Computed values

Q: What does r2SCAN meta-GGA give for an O atom (bonded to 1 Ga and 2 Zn; 3.63 Å from the defect) at interstitial H (charge +1; as a hydroxyl; nearest metals Zn at 2.4 Å, Zn at 2.5 Å, Zn at 2.6 Å, In at 2.7 Å and Zn at 2.9 Å) in amorphous InGaZnO4 (remark: such values missed their lab check; a learned potential made the glass; includes a lasting rearrangement of the glass)?
A: The quadrupole coupling C_Q of ¹⁷O is 3.91 MHz and the field-gradient asymmetry η is 0.78.